amorphous InGaZnO4 with a low mass density of 5.53 g cm⁻³, O atom (bonded to 1 Ga and 2 Zn at 1.80 to 1.97 Å), defect-free, quenched sample 1; HSE06 on r²SCAN geometries (remark: such values missed their lab check; a learned potential made the glass; the sign means little, as η is near 1); ¹⁷O QCC (C_Q): 4.73 MHz